Simulation summary

At the DFT (PBEsol) level, tetragonal Au5Co (space group P4/mmm, tetragonal) (remark: without LO-TO splitting) shows a highest-frequency Γ mode without LO–TO splitting of 214 cm-1.

At the SevenNet-0 (machine-learned potential) level, Nb4VSn2 (space group R-3m) (remark: without LO-TO splitting) shows a highest-frequency Γ mode without LO–TO splitting of 187 cm-1.

According to DFT (r2SCAN), tetragonal Fe4RhTi5 (space group P4/mmm, tetragonal) (remark: doubtful; without LO-TO splitting) has a highest-frequency Γ mode without LO–TO splitting of 336 cm-1.

According to DFT (PBEsol), tetragonal MnPd8 (space group I4/mmm, tetragonal) (remark: without LO-TO splitting) has a highest-frequency Γ mode without LO–TO splitting of 211 cm-1.

At the MEAM (force field) level, rhombohedral Co4FeNi2 (space group R3m, rhombohedral) (remark: without LO-TO splitting) shows a highest-frequency Γ mode without LO–TO splitting of 380 cm-1.

According to DFT (PBEsol), trigonal In3NiRh2 (space group P-3m1, trigonal) (remark: without LO-TO splitting) has a highest-frequency Γ mode without LO–TO splitting of 191 cm-1.

According to DFT (PBEsol), orthorhombic C2HfSi (space group Pmc21, orthorhombic) (remark: without LO-TO splitting) has a highest-frequency Γ mode without LO–TO splitting of 851 cm-1.

At the MACE-MPA-0 (machine-learned potential) level, CaPdGa2Ge (space group I4mm) (remark: without LO-TO splitting) shows a highest-frequency Γ mode without LO–TO splitting of 195 cm-1.

According to PET-OMat-S (machine-learned potential), tetragonal BaRh2Zn2 (space group I4/mmm, tetragonal) (remark: without LO-TO splitting) has a highest-frequency Γ mode without LO–TO splitting of 225 cm-1.

According to SevenNet-l3i5 (machine-learned potential), orthorhombic AlLaMgNi (space group Cmc21, orthorhombic) (remark: without LO-TO splitting) has a highest-frequency Γ mode without LO–TO splitting of 254 cm-1.

According to DFT (PBEsol), tetragonal AgCo5Ti4 (space group P4/mmm, tetragonal) (remark: without LO-TO splitting) has a highest-frequency Γ mode without LO–TO splitting of 336 cm-1.

According to EAM (force field), Ti3AuAl2 (space group Cmmm) (remark: without LO-TO splitting) has a highest-frequency Γ mode without LO–TO splitting of 266 cm-1.

According to SevenNet-0 (machine-learned potential), tetragonal Ge2IrLaMg (space group I-4m2, tetragonal) (remark: without LO-TO splitting) has a highest-frequency Γ mode without LO–TO splitting of 283 cm-1.

At the EAM (force field) level, monoclinic CoMg4 (space group C2/c, monoclinic) (remark: doubtful: it relaxed to a cell whose proportions differ from the given one's by over 8%; without LO-TO splitting) shows a highest-frequency Γ mode without LO–TO splitting of 289 cm-1.

According to rVV10, CrSeI (space group Pmmn) (remark: without LO-TO splitting) has a highest-frequency Γ mode without LO–TO splitting of 258 cm-1.

According to SevenNet-0 (machine-learned potential), orthorhombic N2NbY (space group Pnma, orthorhombic) (remark: without LO-TO splitting) has a highest-frequency Γ mode without LO–TO splitting of 509 cm-1.